Simulation summary

crystal & symmetry & case & method & work function [eV] \\
\hline
RuNb₅ & P4/mmm, tetragonal & (110) surface, 9.1 Å film & r²SCAN+D3(BJ) & 4.43 \\